Computed values

PBEsol gives a (001) film of Cr2ZrS4 (about 11 Å thick (on the ordered crystal's own axes), with Se for the outermost S) a density of states within about 0.2 eV of the Fermi level of 0.617 states/eV per atom, a spin polarisation near the Fermi level of 23.71 % and a largest spin moment on one atom of 1.607 μB.